Computed values

| Compound | Symmetry | System | Method | Remark | Result | observed |
|---|---|---|---|---|---|---|
| PtNi3Al4(100) surface | Cmmm, #65 | 5.8 Å film | r²SCAN | - | work function φ 4.12 eV | - |
| antifluorite K2O | Fm-3m | - | HSE06 | - | computed minimum direct energy gap 3.675 eV | - |
| PbSnS2(010) surface | Amm2, #38 | 6.2 Å film | HSE06@PBE | - | computed band gap 1.35 eV | bulk PbSnS2 (Pnma): optical gap 1.05 eV |
| W2SSe3 | P3m1 | neutral S-on-W antisite (next to 6 Se), 24-atom cell | PBE+D3(BJ) | - | average outward breathing displacement of the defect's nearest neighbours 0.030 angstrom; maximum host-atom displacement 0.199 angstrom | - |
| InGaAsSb(11-20) surface | R3m, #160 | 4.3 Å film | WC | - | ionisation energy 4.99 eV | - |
| Ru4GeSi3 | R3, #146 | point defect v(Ru)^{×} (next to 1 Ge, 6 Ru and 6 Si), 32-atom cell, from the pure elements | PET-OMat-S (machine-learned potential) | - | formation energy 1.33 eV | - |
| zincblende SiGe(110) surface | - | 3.9 Å film, hydrogen-capped | HSE06@PBE | - | ionisation energy 5.36 eV | - |
| HfOs2(10-10) surface | P6_3/mmc, #194 | 4.5 Å film | r²SCAN | - | density of states within about 0.2 eV of the Fermi energy 0.995 states/eV per atom | - |
| Hf2ZrCN2 | P-3m1 | neutral C vacancy, 24-atom cell | GGA-PBE | - | density of states within about 0.4 eV of the Fermi energy 0.298 states/eV per atom | - |
| rhombohedral Al4C3(11-20) surface | R-3m, #166 | 8.3 Å film | LAK | doubtful: it includes the strain energy of another functional's geometry | surface energy σ 1.96 J m-2 | - |
| WSeTe | P-3m1 | sheet, 3 layers | LDA | - | direction-averaged hole mass mh (harmonic mean) 0.678 m₀ | - |
| La3LuO4Cl4 | I4mm, #107 | - | GGA-PBE | - | calculated density 5.752 g/cc; average nearest-neighbor distance 2.574 angstrom; a-axis length 5.745 angstrom; c 13.95 angstrom; average nearest-neighbor distance around La (CN = 4) 2.397 angstrom; average nearest-neighbor distance around Lu (CN = 4) 2.216 angstrom | - |
| PtAs2(11-20) surface | P-3m1, #164 | 3.6 Å film | GGA-PBE | - | density of states within about 0.2 eV of the Fermi energy 0.430 states/eV per atom | - |
| BiSbTe3 | R3m, #160 | 2D sheet, 1 layer | PBEsol+D3 | doubtful: it includes the strain energy of another functional's geometry | cleavage energy 0.58 J m-2 | - |
| TaRuCo2 | P4/mmm, #123 | point defect v(Co)^{×}, 32-atom cell | r²SCAN | - | density of states within about 0.4 eV of the Fermi energy 0.997 states/eV per atom | - |
| GeSi2N4(010) surface | P2_1/m, #11 | 7.4 Å film | GGA-PBEsol | - | electron affinity 4.89 eV | - |
| W2Se3Te | P3m1, #156 | point defect Se(W)^{×} (next to 3 Se and 3 Te), 24-atom cell | rev-vdW-DF2 | - | average outward breathing displacement of the defect's nearest neighbours 0.195 angstrom; maximum host-atom displacement 0.544 angstrom | - |
| NbW2CrP2(110) surface | P4mm, #99 | 6.8 Å film | GGA-PBE | doubtful | work function φ 4.64 eV | - |
| Pt3Se4Te2 | P3m1, #156 | - | LDA | - | ΔEf -0.31 eV/atom | - |
| W3MoSe6Te2 | P3m1, #156 | - | PBE0@PBE | - | computed largest spacing between adjacent energy levels near the Fermi level 1.529 eV; computed E_LUMO − E_HOMO 1.529 eV | - |
| wurtzite MgO | P63mc | neutral O vacancy, 48-atom cell, O-rich | GGA-PBE | - | formation energy 6.06 eV | - |
| Ta2N(110) surface | I4_1/amd, #141 | 6.2 Å film | GGA-PBEsol | - | surface energy σ 3.27 J m-2 | - |
| YSc2InN4(100) surface | I-4m2, #119 | 9.3 Å film | revTPSS | - | electron affinity 2.54 eV | - |
| Na2TaNbO6(11-20) surface | R-3, #148 | 8.2 Å film | GGA-PBEsol | - | computed band gap 2.55 eV | - |
| WMoO6 | P4mm, #99 | point defect Nb(W), 1 in 4 | GGA-PBE | - | energy of substitution -0.09 eV | - |
| NbW2CN2 | P-6m2, #187 | - | LDA | - | lowest ω_opt(Γ) (< 0 if imaginary) 144.4 cm-1 | - |
| In3AlGaN2Sb3 | Cm | (010) surface, 8.0 Å film | GGA-PBE | - | electron affinity 4.24 eV | - |
| α-MoB2(11-20) surface | P6/mmm, #191 | 10.6 Å film | rev-vdW-DF2 | doubtful: it includes the strain energy of another functional's geometry | surface energy σ 2.56 J m-2 | - |
| Al13Os4 | P-1, #2 | - | r²SCAN | - | density of states within about 0.4 eV of the Fermi energy 0.230 states/eV per atom | - |
| BaPbSn2S4 | C2/m, #12 | - | GGA-PBEsol | - | a-axis length 13.87 angstrom; b-axis lattice constant 4.198 angstrom; c 7.382 angstrom; calculated density 5.585 g/cc; average nearest-neighbor distance 2.857 angstrom; cell angle beta (conventional cell) 100.7 deg | - |
| In4NP3 | R3m | (11-20) surface, 4.1 Å film | GGA-PBE | - | electron affinity 3.86 eV | - |
| MnCoGe2 | P6/mmm, #191 | - | RPBE | - | density of states within about 0.4 eV of the Fermi energy 0.633 states/eV per atom; spin polarization near the Fermi level 7.36 %; largest local spin magnetic moment μ_spin 1.886 μB | - |